First-principles data

- chlorine-terminated m-HfO2(-111) with a Cl surface density of 9.2 nm⁻², reaction Hf(HCOO)* + Cl* + HCOOH(g) → Hf(HCOO)2* + HCl(g) at a top Hf atom (originally bonded to 4 O and 3 Cl), 1.31 nm² cell: RPBE//r2SCAN+rVV10 (remark: not checked against measurements; a state may be metastable; includes the strain of a crowded layer; may include a rearrangement of the surface) reaction energy of the ligand's uptake -0.16 eV
- Si(100)-(2×1) surface made up of H–Si–Si–NH2 dimers with all NH2 groups on one side of the row, band of the Si-N stretch of NH2 bonded to Si (mixed with the motion of the slab's own bonds; 3 modes per cell) at the reacting site before the step N-H* + MoO2Cl2 → N-MoO2Cl* + HCl, 1.2 nm² cell: r2SCAN+rVV10 harmonic wavenumber (intensity-weighted mean) 814 cm-1, harmonic wavenumber with D in place of H 772 cm-1